DFT results

formula  symmetry  measured  functional  enthalpy of formation [eV/atom]
La3CoGaS7  P63  -  DFT (r2SCAN)  -1.84
GdNbO4  P2/c  -  DFT (r2SCAN)  -3.41
CaYO(BO3)  Pnma  -  DFT (r2SCAN)  -3.38
Lu2FeS4  Fd-3m  -  DFT (r2SCAN)  -1.77
Lu2Ge2O7  C2/m  -  DFT (r2SCAN)  -2.81
Cd(OH)Cl  P63mc  formation enthalpy -119 kcal/mol (298 K)  r2SCAN+rVV10  -1.33
K2NaGaP2  Ibam  -  r2SCAN+rVV10  -0.60
SrMnN3  Cmcm  -  DFT (r2SCAN)  -0.61